Q: What does r²SCAN+rVV10 give for a gain peak (mostly the Ge-H stretch of GeH bonded to Ge and two Si) in the infrared difference spectrum (after less before, reacting groups only, field normal to the surface, 20 cm-1 line width) of the step SiH4(g) → SiH3* + H* (at two bonded surface atoms (bare Ge and bare Ge)) on Si(110) covered with hydrogen except at the reacting site (1.3 nm² per periodic cell) (remark: not checked against measurements; this method's intensities are noisy on Si and Ge, and weak ones by twofold or more; the product may have lower forms)?
A: The infrared intensity gained (per cell, as that of one line of the same height) is 12 km/mol.

Task: estimate the r²SCAN+rVV10 result for a gain peak (mostly the antisymmetric C-H stretch of CH3 bonded to Si) in the infrared difference spectrum (after less before, reacting groups only, field normal to the surface, 20 cm-1 line width) of the step O-H* + SiMe3Cl → O-SiMe3* + HCl on amorphous SiO$_{2}$ surface with 4.1 OH groups per nm² (1.5 nm² per periodic cell) (remark: not checked against measurements; one small patch, and a learned potential made the glass; the product may have lower forms).
Answer: infrared intensity gained (per cell, as that of one line of the same height) 11 km/mol